{"formula": "Cd3Zn2SSe4", "sg": "R3m, No. 160", "xc": "r2SCAN", "hole mass (harmonic mean over directions) [m_e]": 0.341}
{"formula": "LiIrS2", "sg": "P3m1, No. 156", "xc": "PBEsol+SOC", "hole mass (harmonic mean over directions) [m_e]": 1.106}
{"formula": "BeAgVO4", "sg": "I-4, No. 82", "xc": "r²SCAN-L", "remark": "doubtful", "hole mass (harmonic mean over directions) [m_e]": 2.609}
{"formula": "Li2MgZnAs2", "sg": "P-4m2", "xc": "PBEsol", "hole mass (harmonic mean over directions) [m_e]": 0.320, "shear modulus (Hill average) [GPa]": 22.78, "Young's modulus (Hill average) [GPa]": 57.97, "elastic constant C11 [GPa]": 105.0, "elastic constant C12 [GPa]": 3.87}
{"formula": "Mg2HgZn2Te5", "sg": "R3m", "xc": "r²SCAN+D4", "hole mass (harmonic mean over directions) [m_e]": 0.272}
{"formula": "In3GaTeS3", "sg": "Pm", "xc": "PBEsol", "hole mass (harmonic mean over directions) [m_e]": 0.695, "shear modulus (Hill average) [GPa]": 21.55, "Young's modulus (Hill average) [GPa]": 53.55, "Poisson's ratio (Hill average)": 0.243, "longitudinal speed of sound in a polycrystal [km/s]": 3.415}
{"formula": "MgZn4Te5", "sg": "I-4, No. 82", "xc": "HLE16", "hole mass (harmonic mean over directions) [m_e]": 0.372}
{"formula": "InAl4P3As2", "sg": "Imm2, No. 44", "xc": "TASK", "hole mass (harmonic mean over directions) [m_e]": 0.351}
{"formula": "BaAgBiSeS2", "sg": "Pm, No. 6", "xc": "HISS", "remark": "doubtful", "hole mass (harmonic mean over directions) [m_e]": 1.888}
{"formula": "Sr6Te3S2Se", "sg": "C2, No. 5", "xc": "r²SCAN+D3(BJ)-ATM", "hole mass (harmonic mean over directions) [m_e]": 0.470, "energy of mixing from Sr6S5Se and Sr6Te5Se in the C2/m structure [meV/atom]": 38.47}
{"formula": "Li4CuAsBrCl", "sg": "Imm2, No. 44", "xc": "optPBE-vdW", "hole mass (harmonic mean over directions) [m_e]": 1.043}
{"formula": "CrGaV2O8", "sg": "C2/m, No. 12", "xc": "WC", "remark": "doubtful", "hole mass (harmonic mean over directions) [m_e]": 3.889}
{"formula": "CsAgO2", "sg": "Pmmm", "xc": "SCAN", "hole mass (harmonic mean over directions) [m_e]": 1.922}
{"formula": "In2Al2PSb3", "sg": "P-4m2, No. 115", "xc": "GAM", "remark": "doubtful: the gap is so narrow that the bands may be inverted", "hole mass (harmonic mean over directions) [m_e]": 0.060}
{"formula": "Fr2CaH4", "sg": "I4/mmm", "xc": "PBEsol", "hole mass (harmonic mean over directions) [m_e]": 0.767, "shear modulus (Hill average) [GPa]": 10.99, "Young's modulus (Hill average) [GPa]": 27.02, "elastic constant C11 [GPa]": 37.32, "elastic constant C12 [GPa]": 8.89}
{"formula": "In2Ga2Al3N7", "sg": "R3m, No. 160", "xc": "PBEsol", "hole mass (harmonic mean over directions) [m_e]": 0.543, "shear modulus (Hill average) [GPa]": 85.36, "Young's modulus (Hill average) [GPa]": 219.8, "elastic constant C11 [GPa]": 305.6, "elastic constant C12 [GPa]": 106.8}